DFT results

Q: What does rev-vdW-DF2 give for TlGaSeTe (space group Cm)?
A: The average distance from the Tl site to its 4 nearest neighbors is 3.028 Å.

Q: What does PBE give for TlGa2AlP4 (space group Pm)?
A: The average distance from the Tl site to its 4 nearest neighbors is 2.579 Å.

Task: estimate the PBEsol result for In2TlAlSbAs3 (space group Cm).
Answer: average distance from the Tl site to its 4 nearest neighbors 2.760 Å